First-principles data

Compound; Symmetry; Method; Mean interatomic distance between oxygen and its 2 nearest neighbouring atoms [Å]; Mean interatomic distance between sulfur and its 2 nearest neighbouring atoms [Å]
monoclinic KAgZn3S2O2; Cm, #8; HSE06; 1.988; 2.315
monoclinic BaBi2S2O4; C2, #5; HSE06; 2.123; 2.552